Computed values

formula, space group, system, functional, remark, result
β-Si3N4(0001) with 6.0 NH2 and 6.0 NH per nm², -, "band of the N-H stretch of hydrogen-bonded NH bonded to two Si (the lower in wavenumber of 2 such; one mode per cell) at the reacting site before the step N-H* + N-Hf(NH2)3* → (N)2Hf(NH2)2* + NH3 (earlier: HfCl4 binds at N-H and loses Cl as HCl, then NH3 replaces the grafted group's Cl with NH2, releasing HCl (three times)), 1.5 nm² cell", DFT (PBEsol), such values missed their lab check in r2SCAN+rVV10, wave number (harmonic) 2871 cm⁻¹
Ga-Zn-O in the amorphous phase (Ga:Zn at. ratio 1:5), -, "O atom (bonded to 1 Ga and 3 Zn; 3.34 Å from the defect) at interstitial H (charge -1; as H on metal; nearest metals Zn at 1.7 Å, Zn at 1.8 Å, Zn at 2.9 Å, Zn at 3.0 Å and Ga at 3.1 Å)", LAK on r²SCAN geometries, such values missed their lab check; a learned potential made the glass; usually not the lowest form at this charge, ¹⁷O quadrupole coupling constant (C_Q) -2.29 MHz
amorphous In-Ga oxide (In:Ga = 1:1), -, "O atom (of a hydroxyl; neighbours Ga at 1.88 Å (which has 4 O), In at 2.12 Å (6 O); H at 0.994 Å; 0.99 Å from the defect) at interstitial H (charge +1; as a hydroxyl; nearest metals Ga at 2.5 Å, In at 2.7 Å, In at 2.7 Å, Ga at 2.8 Å and In at 3.1 Å), 1 eV broadening, energy scale calibrated to ZnO's measured peak", r²SCAN with a full core hole, not checked against measurements; a learned potential made the glass, O K-edge absorption cross section at the 1st of 2 peaks 0.91 Mb; σ_abs at O K-edge peak 2 of 2 1.49 Mb
In-Zn-O in the amorphous phase (In:Zn at. ratio 5:1), -, "O atom (bonded to 4 In; 2.36 Å from the defect) at an O vacancy with one H 2.3 Å away (charge -1; as H on metal; the missing O was bonded to 1 In and 2 Zn; the metals nearest to the vacant site are Zn at 1.5 Å, Zn at 1.6 Å, In at 1.8 Å, In at 3.0 Å and In at 3.7 Å)", r2SCAN meta-GGA, "not checked against measurements; a learned potential made the glass; it may ionize in a larger cell; metals trap two of the electrons, and in HSE06 such forms are almost never as stable as charge +1; without the cell's charged background, about 0.2 eV higher per unit of positive charge; with the core hole its sign may differ", initial-state O 1s core-level binding energy shift relative to the O average in the defect-free film -0.22 eV; defect-induced initial-state shift in the O 1s binding energy of the same atom -0.31 eV
clean (010) surface of β-Ga2O3, -, "C atom (bonded to 3 H and Si; one of 3 alike) of intact adsorbed SiMe3Cl, adsorbate coverage of 0.73 per nm²", r²SCAN ΔSCF on r²SCAN+rVV10 geometries, "not checked against measurements; the surface is metastable, as it has a lower form; at best metastable, as a reacted form is lower", C 1s binding energy minus that of C bonded to 3 H and one Si in Si(CH3)3Cl gas 0.68 eV; initial state contribution to the C 1s XPS shift relative to C bonded to 3 H and Si in SiMe3Cl vapour 1.49 eV; ΔBE_FS(C 1s) vs. C bonded to 3 H and Si in gas-phase (CH3)3SiCl -0.81 eV
In-As hydrolysis step in acidic wet etching of InAs (modeled by the In(OH)2(H2O)-AsH2 cluster) with aqueous H3O⁺, -, "microsolvated by 6 additional H2O, c(etchant) = 1 mol/L, bond hydrolysis", ωB97M-V/C-PCM//B3LYP-D4, "this method missed its lab check; the metal has fewer neighbors than in many solids, so may react far more easily than its film; the metal may hold too few waters; ωB97M-V's barriers on metals are below measured ones", "effective activation Gibbs energy at 25 °C (maximum rise above the lowest preceding minimum, reactants included) 109.7 kJ/mol; log10 of the Eyring rate constant per bond (s⁻¹) at 25 °C and 1 M etchant -6.4"
clean Y2O3(111) slab with the bixbyite structure, -, "ligand transfer O* + COF2 → O-COF* + F*, which hands F to a top Y atom (originally bonded to 5 O), A = 1.94 nm² per surface cell", transition-state theory on rev-vdW-DF2//r²SCAN+rVV10, not checked against measurements; a higher saddle may lie on the way; the saddle covers only a later part of the step, log10 of the first-order rate constant in s⁻¹ for reaction of the adsorbed reactant at 150 °C 5.2; log10 of the first-order rate constant in s⁻¹ for reaction of the adsorbed reactant at 250 °C 6.8; log10 of the first-order rate constant in s⁻¹ for reaction of the adsorbed reactant at 350 °C 7.9
reaction H2* → 2 H* on Ni/Si-terminated NiSi(111) precovered with 1.9 (EtCp) per nm², -, lateral cell area: 1.54 nm², harmonic transition-state theory on optB88-vdW//rev-vdW-DF2, the same calculation in rev-vdW-DF2 missed its lab check on clean surfaces' barriers; any barrier to entering the layer is left out, "base-10 logarithm of the reaction probability per incident gas molecule at 300 °C, if not blocked by the layer -3.7"
ZrSiO4, "I41/amd, #141", Li-for-Zr substitution, r2SCAN meta-GGA, -, "d_min(Li–O), q = 0 1.80 Å; off-center distance of the Li dopant, charge state 0 0.42 Å; d_min(Li–O), q = -1 1.96 Å; off-center distance of the Li dopant, charge state -1 0.38 Å; d_min(Li–O), q = -2 1.97 Å; off-center distance of the Li dopant, charge state -2 0.22 Å"
diamond cubic Si, "Fd-3m, #227", "Al substitutional next to a C interstitial, net magnetization 0 μB (q = +1), 1 μB (q = 0), metastable geometry for q = 0", r2SCAN meta-GGA, "it has rearranged away from the named sites; the same atoms are lower as another defect; from an extrapolated curve; such barriers missed their lab check, and real ones can be far lower", "electron capture barrier E_b (classical, CCD, initial charge state q = +1) 1.16 eV"
monoclinic HfO2, P21/c, "Ir on Hf's site, charge +2, spin 3/2, about C1 symmetry", PBEsol on HSE06 geometries, the ground state is unsure, total spin population on the Hf atoms 0.05 electrons; total spin population on the Ir atoms 1.44 electrons; total spin population on the O atoms 1.51 electrons
"SiO2(101) (α-cristobalite, 4.9 single silanols/nm²)", -, "band of the Hf-O stretch of O bonded to C and Hf (mixed with the bend of OH bonded to Hf and Si; one mode per cell) at the reacting site after the step O-HfCl3* + MeOH → O-HfCl2(OMe)* + HCl (earlier: HfCl4 binds at O-H and loses Cl as HCl), A_cell = 1.6 nm²", DFT (PBEsol), "not checked against measurements; the product may have lower forms; less sure, as it couples to atoms that were held", infrared intensity per cell for polarization perpendicular to the surface 0.7 km/mol
outward hopping of H atoms at the RuAl(110) surface with Al/Ru termination, -, "1.3 H/nm², subsurface (≤ 2.15 Å deep) → surface, most stable site of each", rev-vdW-DF2, not checked against measurements, zero-point-exclusive overall barrier height 0.00 eV; ZPE correction to the activation energy -0.07 eV; pre-exponential factor at 300 °C 1.1e+13 s⁻¹
Nb, "Im-3m, #229", Rh impurity, PBEsol on r²SCAN geometries, the same calculation in r2SCAN missed its lab check, "Q_int (equilibrium, from the most stable site) 3.73 eV"
HfZrO4, "Pc, #7", "C-for-O substitution next to a Sc-for-Hf substitution, polar orthorhombic phase, Hf and Zr in alternate (001) planes, charge +2, spin 1/2, on the O site with 1 Hf and 2 Zr at a mean 2.11 Å, about C1 symmetry, nucleus: Sc with 6 O at 2.04 to 2.17 Å and 1 C at 2.26 Å, part of the defect, 2.26 Å from the atom with the most spin", r²SCAN on HSE06 geometries, not checked against measurements, scandium-45 quadrupole coupling constant (QCC) 20.8 MHz
molybdenum atom replacing aluminum at the Σ3 [1-10](111) symmetric tilt grain boundary in IrAl of CsCl type, -, "preferred segregation site, areal solute density 1/0.62 nm⁻²", r2SCAN meta-GGA, -, "solute-to-nearest-Ir distance for the Mo solute 2.73 Å; solute-to-nearest-Al distance for the Mo solute 3.14 Å; Bader charge of the Mo solute 1.07 e; atomic magnetic moment of the Mo solute, Hirshfeld partitioning 0.00 Bohr magnetons; atomic volume of the Mo solute (Voronoi) 17.1 Å3"
"CF adsorbed on hydroxylated anatase TiO2(001), with 4.7 terminal OH per nm²", -, "coverage 0.78 per nm², reacted: split into CO (with O from the surface, unbound) and F (on Ti), 1 C-F bond opened", RPBE-D3//r²SCAN+rVV10, "not checked against measurements; electrons probably enter the slab's conduction band, so it's sensitive to the cell and method; the real surface's reconstruction is left out; other products may be lower", energy change on reactive adsorption of the gas-phase molecule (negative if exothermic) -4.34 eV
TaH3Cp2 adsorbed on N-terminated ε-TaN(10-11), -, -, detailed balance with unit sticking on optB88-vdW//rev-vdW-DF2, "the same calculation in rev-vdW-DF2 missed its lab check on binding energies; an adsorbate's ring lies on the surface, and has nearly left its metal", log10 of the desorption rate constant in s⁻¹ at 200 °C -20.0; log10 of the desorption rate constant in s⁻¹ at 300 °C -13.3; log10 of the desorption rate constant in s⁻¹ at 400 °C -8.7
the reaction Ru(dmbd)(CO)2* → Ru(dmbd)(CO)* + CO* on Ru(10-15), -, "dmbd: 2,3-dimethylbutadiene", harmonic transition-state theory on rev-vdW-DF2, "this method missed its lab check on barriers; a bond is so stretched that an adsorbate may be little more than its pieces; the path may not begin at the reactant's pose; no saddle, as the path falls straight to the products", log10 of the forward rate coefficient in s⁻¹ at 200 °C 12.9; log10 of the forward rate coefficient in s⁻¹ at 300 °C 12.9; log10 of the forward rate coefficient in s⁻¹ at 400 °C 12.9
"Si0.5Ge0.5(100) with Si–Ge dimers carrying OH on the Si and H on the Ge, the Si end alternating from side to side along the row", -, "recoil ejection of Si(OH) from the surface, 7.605 eV center-of-mass recoil of Si(OH) along the outward normal, with its Si atom 2.10 Å below the highest atom and 3 Si-Ge bonds to the substrate, cell area 1.22 nm², T = 0 K, one trajectory", r²SCAN molecular dynamics, -, maximum substrate atom displacement at the moment of Si(OH) escape 1.37 Å
F/Rh(100) with 7.0 F atoms nm⁻² adsorbed on the originally clean surface, -, "reaction F(g) → F(surface), A = 1.15 nm² per surface cell", rev-vdW-DF2//r²SCAN+rVV10, r2SCAN+rVV10 missed its lab check, mean differential reaction energy over the range from zero to this coverage -3.98 eV
In-Zn-O in the amorphous phase (In:Zn at. ratio 1:2), -, "O atom (bonded to 2 In and 1 Zn at 1.97 to 2.07 Å), non-defective cell, melt-quench realization 3", r2SCAN meta-GGA, such values missed their lab check; a learned potential made the glass, ¹⁷O quadrupole coupling constant (C_Q) 1.83 MHz; EFG asymmetry parameter η 0.73
In-Zn-O in the amorphous phase (In:Zn at. ratio 1:1), -, O vacancy (charge +2), r2SCAN meta-GGA, not checked against measurements; a learned potential made the glass; with the core hole its sign may differ; some sites aren't minima in HSE06; some sites include a lasting rearrangement of the glass, "1σ scatter in the initial-state O 1s XPS binding-energy shift among 32 sites, each averaged over the O within 4 Å of the defect, relative to the same atoms without it 0.14 eV"
NbAs, I41md, "free-standing 1.73 nm thick (100) film, 10 atomic layers, 300 K, current along [001]", PBEsol on rescaled r²SCAN geometries, not checked against measurements; functionals differ widely on its moments; very sensitive to the Fermi level, "conductance per unit width in the ballistic limit 2.48 G₀/nm; Sharvin conductance per unit cross section G_Sh/A 0.112 ×10¹⁵ S/m²; ballistic conductance per area normalized to the bulk value 5.03; relative conductivity σ/σ_bulk (constant-τ approximation, same τ for both) 3.45"
a-Al2O3/a-InGaZnO4 stack, -, added F atom (bonded to 1 Al at 1.76 Å and 1 In at 2.34 Å with an angle of 121°; 0.7 Å into the amorphous InGaZnO4 from the interface) at an O vacancy with added H and F (charge +2; 0.6 Å into the amorphous InGaZnO4 from the interface) in a stack, PBEsol ΔSCF on HSE06 geometries, atoms' shifts narrowly missed their lab check; one small model of the interface; includes a wider rearrangement of the stack; an unsure alignment, F 1s core-level binding energy referenced to the a-InGaZnO4 VBM (calibrated against one experimental line) 684.44 eV
gaseous MoCl3(OtBu), -, name: (tert-butoxo)trichloromolybdenum, binary-encounter-Bethe (BEB) theory on G0W0 levels//ωB97X-D3(BJ), not checked against measurements, maximum of the total ionization cross section σ_ion(E) for electron collisions 28.1 Å²; electron energy at the peak of the ionisation cross section 74 eV
an N vacancy with added 2 H near the interface of Si3N4 on Si(001), -, 0.3 Å into the amorphous Si3N4 from interface 1, r2SCAN meta-GGA, one site in one model; the carrier is trapped on other atoms nearby; the defect moves or rebonds away from this site; the passivant doesn't stay bonded at the defect; a nearby site is lower; a lower state of another sort isn't counted; includes a wider rearrangement of the stack; not checked against measurements, "energy required to remove 2 H as free atoms, with the charge staying at 0 6.55 eV"
slab of Ge(111) whose top-layer atoms are each capped with one H, -, "etch step (*Ge)2GeF2 + HF(g) + HF(g) → (*Ge)GeF3 + *GeH + HF(g) (HF breaking the Ge-Ge back bond, with a second HF as the proton's relay; once the site has reacted with 1 HF), 1.25 nm² slab model", r²SCAN+rVV10, "its k-points omit Γ, so the gap may be too wide", "slab LUMO energy vs. vacuum after reaction, with any gas-phase product removed -3.97 eV"
InAlP2, "P-4m2, #115", B-for-Al substitution, HSE06 hybrid DFT, -, "d_min(B–P), q = 0 2.08 Å; off-center distance of the B dopant, charge state 0 0.00 Å"
"WS2 (2H, freestanding monolayer, 2% biaxial tension) with P in place of one S atom", -, -, dielectric-dependent range-separated hybrid r²SCAN, such values missed their lab check, charge-state transition level (0/−1) referenced to the VBM 0.94 eV; charge-state transition level (0/−1) under the CBM 1.48 eV; position of the 0/-1 defect transition level relative to E_vac -5.38 eV
amorphous In-Ga-Zn-O (In:Ga:Zn = 1:2:1), -, "In atom (neighbours O at 2.06, 2.12, 2.18, 2.31 and 2.63 Å; H at 1.76 Å; nearest metal Ga at 3.12 Å; 1.76 Å from the defect) at an O vacancy with two H 2.2 and 4.7 Å away (charge +2; as one H on metal and a hydroxyl; the missing O was bonded to 2 In, 1 Ga and 1 Zn; the metals nearest to the vacant site are Zn at 2.0 Å, Ga at 2.1 Å, In at 2.5 Å, In at 2.9 Å and Ga at 3.2 Å)", HSE06 ΔSCF on r²SCAN geometries, "not checked against measurements; a learned potential made the glass; without the cell's charged background, about 0.2 eV higher per unit of positive charge", In 3d XPS binding energy shift vs. the mean over In atoms in the defect-free film 0.06 eV
reaction Mo((CH3)3CN)2(N(CH3)2)2* → Mo((CH3)3CN)2(CH3NCH2)(N(CH3)2)* + H* on Si-terminated tetragonal MoSi2(112) precovered with 3.6 I per nm², -, lateral cell area: 1.65 nm², r²SCAN+rVV10//rev-vdW-DF2, the same calculation in rev-vdW-DF2 missed its lab check on clean surfaces' barriers, E_a from the adsorbed reactant 1.70 eV